Simulation summary

| Crystal | Symmetry | Method | Result |
|---|---|---|---|
| C2H10Li2N2O8S2 | C2/c | r2SCAN+rVV10 | rms displacement at 298 K (H, a) 0.183 Å; rms displacement at 298 K (H, b) 0.206 Å; rms displacement at 298 K (H, c) 0.178 Å; rms displacement at 298 K (S, a) 0.106 Å; rms displacement at 298 K (S, b) 0.098 Å; rms displacement at 298 K (S, c) 0.094 Å |
| ZnErAsO | P4/nmm | r²SCAN | rms displacement at 298 K (O, c) 0.091 Å; rms displacement at 298 K (O, perpendicular to c) 0.074 Å |